Simulation summary

- freestanding (001)-oriented HfO₂ thin film 6 cation layers thick, cut from the ferroelectric orthorhombic Pca2_1 phase, P ∥ c, 1×2 supercell of area 52 Å², 2 OH⁻/H⁺ adsorbate pairs on the +/− polar faces, 2 Nd on Hf sites plus 1 V_O, dopants in the first cation layer at the + face: r²SCAN+rVV10 (remark: not checked against measurements) mean change on doping in the bond vectors of cation layer 1 (counted from the polarization's positive face) 0.88 Å, mean change on doping in the bond vectors of cation layer 2 (counted from the polarization's positive face) 0.27 Å, mean change on doping in the bond vectors of cation layer 3 (counted from the polarization's positive face) 0.08 Å, mean change on doping in the bond vectors of cation layer 4 (counted from the polarization's positive face) 0.03 Å, mean change on doping in the bond vectors of cation layer 5 (counted from the polarization's positive face) 0.02 Å, mean change on doping in the bond vectors of cation layer 6 (counted from the polarization's positive face) 0.01 Å
- a free-standing (100) film of 6 cation layers cut from β (C2/m) Ga2O3, indexed on a 12.2 × 3.0 × 5.8 Å cell, 2×1 cell, bare, doped with 1 Mg for Ga and 1 interstitial H per 35 Å² cell, dopants in the outermost cation layer: r²SCAN+rVV10 (remark: not checked against measurements) mean change on doping in the bond vectors of cation layer 1 (counted from the face near the dopants) 0.25 Å, mean change on doping in the bond vectors of cation layer 2 (counted from the face near the dopants) 0.03 Å, mean change on doping in the bond vectors of cation layer 3 (counted from the face near the dopants) 0.01 Å, mean change on doping in the bond vectors of cation layer 4 (counted from the face near the dopants) 0.00 Å, mean change on doping in the bond vectors of cation layer 5 (counted from the face near the dopants) 0.00 Å, mean change on doping in the bond vectors of cation layer 6 (counted from the face near the dopants) 0.00 Å
- a free-standing (-111) film of 6 cation layers cut from monoclinic (P21/c) Hf0.5Zr0.5O2, Hf and Zr in alternate planes, 2×1 cell, bare, doped with 2 Y for Hf and 1 O vacancy per 88 Å² cell, dopants in the second cation layer: r²SCAN+rVV10 (remark: not checked against measurements; includes a move of the O vacancy to the surface) mean change on doping in the bond vectors of cation layer 1 (counted from the face near the dopants) 0.46 Å, mean change on doping in the bond vectors of cation layer 2 (counted from the face near the dopants) 0.27 Å, mean change on doping in the bond vectors of cation layer 3 (counted from the face near the dopants) 0.11 Å, mean change on doping in the bond vectors of cation layer 4 (counted from the face near the dopants) 0.05 Å, mean change on doping in the bond vectors of cation layer 5 (counted from the face near the dopants) 0.02 Å, mean change on doping in the bond vectors of cation layer 6 (counted from the face near the dopants) 0.01 Å
- free-standing (1̄11) slab of monoclinic (P21/c) ZrO₂ with 6 cation layers, unpassivated, 44 Å² cell containing 1 Ba_Zr and 1 oxygen vacancy, dopants in the first cation layer at the surface: r²SCAN+rVV10 (remark: not checked against measurements) mean change on doping in the bond vectors of cation layer 1 (counted from the face near the dopants) 0.54 Å, mean change on doping in the bond vectors of cation layer 2 (counted from the face near the dopants) 0.08 Å, mean change on doping in the bond vectors of cation layer 3 (counted from the face near the dopants) 0.02 Å, mean change on doping in the bond vectors of cation layer 4 (counted from the face near the dopants) 0.00 Å, mean change on doping in the bond vectors of cation layer 5 (counted from the face near the dopants) 0.00 Å, mean change on doping in the bond vectors of cation layer 6 (counted from the face near the dopants) 0.01 Å